Formula & Space group & Functional & a$_{exc}$ (Wannier-Mott) [Å] & E$_{b}$ (Wannier-Mott) [eV] \\
\hline
Hg(OH)F & P2$_{1}$2$_{1}$2$_{1}$, No. 19 & the Wannier-Mott model (on r2SCAN's masses and permittivity) & 3.2 & 0.652 \\
Zn$_{3}$AsCl$_{3}$ & P$\bar{3}$m1, No. 164 & the Wannier-Mott model (on r2SCAN's masses and permittivity) & 11.3 & 0.132 \\
Nb$_{3}$As$_{2}$Se$_{5}$ & I$\bar{4}$3m, No. 217 & the Wannier-Mott model (on r2SCAN's masses and permittivity) & 31.6 & 0.012 \\
NaSrAs & P-62m & the Wannier-Mott model (on r2SCAN's masses and permittivity) & 35.8 & 0.028 \\
Ba$_{2}$InSbO$_{6}$ & Fm$\bar{3}$m, No. 225 & the Wannier-Mott model (on r2SCAN's masses and permittivity) & 12.5 & 0.136 \\
Ga$_{2}$Se$_{5}$ & I4/m, No. 87 & the Wannier-Mott model (on r2SCAN's masses and permittivity) & 22.6 & 0.034 \\
MgMo$_{3}$SeS$_{3}$ & P$\bar{1}$, No. 2 & the Wannier-Mott model (on r2SCAN's masses and permittivity) & 7.4 & 0.092 \\
Zn$_{2}$SeIBr & P4$_{2}$mc, No. 105 & the Wannier-Mott model (on r2SCAN's masses and permittivity) & 14.1 & 0.109 \\
gamma′-GaSe & R$\bar{3}$m, No. 166 & the Wannier-Mott model (on r2SCAN's masses and permittivity) & 21.6 & 0.059 \\
SrMg$_{5}$As$_{4}$ & P2/m, No. 10 & the Wannier-Mott model (on r2SCAN's masses and permittivity) & 24.2 & 0.040 \\
SnGeSe$_{2}$ & Pmc2$_{1}$, No. 26 & the Wannier-Mott model (on r2SCAN's masses and permittivity) & 39.1 & 0.013 \\
Zn(OH)F & Pnma, No. 62 & the Wannier-Mott model (on r2SCAN's masses and permittivity) & 4.3 & 0.609 \\
defect chalcopyrite HgIn$_{2}$Se$_{4}$ & - & the Wannier-Mott model (on r2SCAN's masses and permittivity) & 47.8 & 0.020 \\
KSnP & P3m1, No. 156 & the Wannier-Mott model (on r2SCAN's masses and permittivity) & 37.7 & 0.025 \\
AgHgTeBr & Pbam, No. 55 & the Wannier-Mott model (on r2SCAN's masses and permittivity) & 14.2 & 0.074 \\
CsAlTe2 & I-4m2 & the Wannier-Mott model (on r2SCAN's masses and permittivity) & 16.5 & 0.080 \\